Compound  Functional  Remark  Result
orthorhombic SrZrO3(010)/Mo2N(001) junction  r2SCAN+rVV10  it rests on a soft mode; an idealized interface; this method failed its lab check  inverse areal capacitance of the interface with ions free to relax -0.4 m²/F; interface contribution to EOT (relaxed ions) -0.1 Å
PtSi(100)/SnSe(010) [Cmcm] junction  r2SCAN+rVV10  -  shortest film–substrate distance 2.37 Å; interface dipole (ID) 0.89 eV
Ru(10-10)/HoAs(100) junction  r2SCAN+rVV10  -  work of separation W_sep 3.15 J m⁻²; shortest film–substrate distance 2.39 Å; work function difference (film minus the substrate) 0.80 eV
Pd(001)/TaN-terminated Ta2N(−12−11)  r2SCAN+rVV10  -  interface spacing 1.91 Å
amorphous-SiO2/mostly crystalline HfO2 interface with an oxide layer of Ac and Sr in a 75:25 ratio  DFT (r2SCAN)  a learned potential made the glass  change in threshold voltage -0.721 V; increase in total thickness (Δd) 3.143 Å; energy relative to the crystalline oxide, normalised per cation -0.773 eV
interface of AlP with Si1−xGex (x = 0.96875) on a (110) ZnS0.5Se0.5 substrate  HSE06 with spin–orbit coupling  -  hole barrier from the first layer into the second layer -1.921 eV; calculated E_g(first layer) 2.206 eV; calculated E_g(second layer) 0.537 eV
NiSi(001)/Y2MoO6(110) junction  r2SCAN+rVV10  -  shortest film–substrate distance 1.64 Å; interface dipole (ID) -1.08 eV
Hf(0001)/BaZnO2(0001) junction  r2SCAN+rVV10  this method failed a lab check: work of separation  work of separation W_sep 3.28 J m⁻²
P63cm GdInO3(10-10) on Imma Zn2SnO4(001) [spinel (100)]  r2SCAN+rVV10 with HSE06 band edges  4f levels left out  hole barrier from the film into the substrate -0.07 eV; electron barrier from the substrate into the film 0.65 eV
BeTe(001) with a VCoSi overlayer  DFT (r2SCAN)  -  interface energy 1.79 J m⁻²
WTe2 on MoS2  r2SCAN+rVV10 with HSE06 band edges  this method failed a lab check: barrier for holes  hole barrier from the bottom layer into the top layer -1.452 eV
a-Al2O3 with a Ti3Zr metal gate  DFT (r2SCAN)  a learned potential made the glass; this method failed a lab check: effective work function on HfO₂  eWF 3.601 eV